Simulation summary

trizirconium tetranitride (I-43d, no. 220), neutral point defect V_{Zr}, 28-atom simulation cell, N-rich chemical potentials / DFT-PBEsol / energy of formation 7.97 eV
InGaZnO4 (R3m), neutral Li interstitial, 28-atom cell, from the pure elements / MACE-MPA-0 (machine-learned potential) / energy of formation -0.36 eV